Computed values

1. α-cristobalite SiO2(101) slab terminated by single silanols at a coverage of 4.9 nm⁻², aniline adsorbed, 1.63 nm² cell: transition-state theory on rev-vdW-DF2//r2SCAN+rVV10 (remark: not checked against measurements) Arrhenius activation energy E_a,des for desorption of the intact molecule, T = 250 °C 0.66 eV, log10 k_des (k_des in s⁻¹) for desorption of the intact molecule at 150 °C 9.5, log10 k_des (k_des in s⁻¹) for desorption of the intact molecule at 250 °C 11.0, log10 k_des (k_des in s⁻¹) for desorption of the intact molecule at 350 °C 12.0, log10 k_des (k_des in s⁻¹) for desorption of the intact molecule at 450 °C 12.7
2. OH-covered Cu2O(100) (5.6 bridging OH per nm²), a model for native Cu oxide, reaction C5H7O2* + H2O → Hacac + OH* at a full inhibitor layer of acetylacetone (enol) (bound by Hacac + OH* → C5H7O2* + H2O; 2.8 per nm²), 1.43 nm² cell: r2SCAN+rVV10 (remark: the saddle covers only part of the step; the top comes before the co-reactant splits) q_B(reacting H, TS) from Bader charge analysis 0.67 e
3. gas-phase dissociative electron attachment e⁻ + NMe2Pr → CH3NCH2CH2CH3 + CH3⁻, parent molecule: N,N-dimethylpropylamine: ωB97M-V//ωB97X-D3(BJ) (remark: not checked against measurements) thermochemical threshold E_th(0 K) 3.20 eV
4. c-BN, boron self-interstitial (B_i), charge +3: r2SCAN meta-GGA (remark: such values missed their lab check, which had only other elements) initial-state shift in B 1s core-electron binding energy (ΔCEBE) from its perfect-crystal value, for a single atom 0.0 Å from the defect center 5.53 eV, B 1s core-electron binding energy shift ΔCEBE referenced to defect-free bulk (initial-state model, mean of 6 atoms at a distance of 2.0 Å from the defect centre) 2.97 eV
5. polar orthorhombic HfO2 [Pca21], titanium-for-hafnium substitution (Ti_Hf), net spin 1 μB at charge +1 and 0 μB at charge 0: HSE06 hybrid DFT (remark: the same atoms are lower as another defect) ΔQ in the one-dimensional configuration coordinate diagram (+1/0) 3.13 amu^½ Å, peak atomic displacement for the +1/0 charge-state pair 0.24 Å
6. non-crystalline In–Ga–Zn oxide with [In]:[Ga]:[Zn] = 2:3:1, O atom (neighbours Ga at 2.05 Å (which has 5 O), In at 2.14 Å (5 O), In at 2.16 Å (6 O), In at 2.25 Å (4 O); 5.12 Å from the defect) at an O vacancy holding one H (charge 0; as H on metal; the missing O was bonded to 1 In and 2 Ga; nearest metals In at 2.0 Å, Zn at 2.2 Å, In at 3.1 Å, Ga at 3.2 Å and Ga at 3.2 Å): HSE06 on r2SCAN geometries (remark: a learned potential made the glass; this form is never the stable one in HSE06) s-channel spin population in the atom's projector augmented-wave sphere 0.008 electrons, l = 1 projected spin population in the atom's PAW augmentation sphere 0.061 electrons
7. (001)-oriented anatase TiO2 after surface hydroxylation (4.7 × 10¹⁴ terminal OH groups/cm²), surface O atom (bonded to Mo of the adsorbate; 3.0 Å above the adsorbate-free surface's top heavy atom) beside reacted MoF6 (split into F5MoO (with O from the slab, on Ti) and F (on Ti)), coverage 0.78 per nm²: r2SCAN ΔSCF on r2SCAN+rVV10 geometries (remark: its lab check passed, but had no case like this; the real surface's full reconstruction is left out; other products may be lower) initial-state contribution to the O 1s core-level shift relative to the substrate peak 1.96 eV
8. fluorinated monoclinic ZrO2(-111), with 18.0 F per nm², reaction Zr* + PMe3(g) → Zr(PMe3)* at a top Zr atom (originally bonded to already come out onto the surface, 6.4 Å from its site, and has 6 F), in a rebuilt form of the surface, 1.33 nm² cell: RPBE//r2SCAN+rVV10 (remark: not checked against measurements; a state may be metastable; the surface has many rebuilt forms, and lower ones may exist; the surface is metastable, as it has a lower form) ligand uptake energy (negative = exothermic) 0.33 eV
9. the aqueous equilibrium [Cu(H2O)4]⁺ + C3H3N2⁻ ⇌ [Cu(C3H4N2)(OH)] + 3 H2O, ligand, in any protonation state: imidazole: r2SCAN-D4/SMD//B3LYP-D4 with no outer waters (remark: the same calculation in ωB97M-V/SMD missed its lab check; the method's mean absolute error on like measurements is 8.8 log units) log10 K_assoc at T = 25 °C 21.6
10. HCOOH* → CHOH* + O* on Ni(111): harmonic transition-state theory on rev-vdW-DF2 (remark: this method missed its lab check on barriers) log₁₀ of the forward rate constant k_f (s⁻¹) at 200 °C 0.9, log₁₀ of the forward rate constant k_f (s⁻¹) at 300 °C 2.8, log₁₀ of the forward rate constant k_f (s⁻¹) at 400 °C 4.1, log10 of the reverse reaction rate per site in s⁻¹ at unit coverages and 300 °C 3.6, log10 of the reactive sticking coefficient at 300 °C -8.0
11. Ru(0001) with one fcc-bound H atom per top-layer Ru atom, C atom (in C6H18N3Sn; bonded to 3 H and N; one of 6 alike) of reacted Sn(NMe2)4 (split into C6H18N3Sn (on Ru) and C2H7N (with H from the slab, with no bond to the surface)), coverage 0.99 per nm²: r2SCAN on r2SCAN+rVV10 geometries (remark: other products may be lower) C Bader charge (ground state) 0.39 e, CLS_max − CLS_min for C 1s over like atoms (initial state) 0.13 eV
12. aqueous reaction H3PO4 + Zn(OH)(OIn(OH)2(H2O))(H2O)2 → Zn(OH)(OP(O)(OH)2)(H2O)2 + In(OH)3(H2O), undissociated molecules at 1 mol/L in pure water, no explicit solvent: ωB97M-V/SMD//B3LYP-D4 (remark: checked against only a few measurements) Gibbs free energy of reaction at 25 °C -14.2 kJ mol⁻¹, electronic reaction energy -4.4 kJ mol⁻¹
13. amorphous Al2O3 with 7.2 F per nm², reaction Al* + F* + Zn(C2H5)2(g) → Al(C2H5)* + ZnF(C2H5)(g) at a top Al atom (originally bonded to 2 O and 2 F), 1.11 nm² cell: HSE06-D3(BJ)//r2SCAN+rVV10 (remark: not checked against measurements; one patch of a glass that a learned potential made; the surface is metastable, as it has a lower form) ligand uptake energy (negative = exothermic) 0.57 eV
14. ZrN (zirconium nitride) [Fm-3m], vacancy-assisted ruthenium migration, on N's site, paired with a vacancy of N: HSE06 on r2SCAN geometries (remark: not checked against measurements; a hybrid on so coarse a k-mesh is unreliable in a metal; activation energies built on it missed their lab check) barrier to long-range 3D migration 2.99 eV
15. gas-phase reaction WO2Cl2 → WO2Cl + Cl: ωB97M-V//PBE0-D3(BJ) enthalpy of bond dissociation at 298 K 438.9 kJ mol⁻¹, ΔG_rxn at 298 K and 1 bar 394 kJ mol⁻¹, ΔG_rxn at 500 K and 1 bar 364 kJ mol⁻¹, ΔG_rxn at 700 K and 1 bar 335 kJ mol⁻¹
16. methanol vapor adsorbed on unpassivated Ir(111), coverage 0.98 per nm², intact: r2SCAN+rVV10 E_def(surface) 0.03 eV, adsorbate deformation energy 0.02 eV, adsorbate-surface interaction energy relative to the deformed fragments -0.90 eV, nonlocal vdW term of the adsorption energy -0.27 eV, change in zero-point energy upon adsorption 0.06 eV, highest adsorbate harmonic frequency 3669 cm⁻¹